| crystal | space group | case | theory | remark | energy relative to the ordered P21/m structure [meV per atom] |
|---|---|---|---|---|---|
| PtSTe | Cm, monoclinic | Pm ordering, 50% unlike pairs | LDA | doubtful: it includes the strain energy of another functional's geometry | -16.88 |
| C4Ta3V | C2/m, monoclinic | R-3m site ordering | SevenNet-0 (machine-learned potential) | - | -6.881 |
| Pt2SSe3 | Pm, monoclinic | - | PBE+D3(BJ) | - | 0.888 |
| BiSbSeTe2 | Cm, monoclinic | - | MACE-MPA-0+D3(BJ) (machine-learned potential) | - | -1.255 |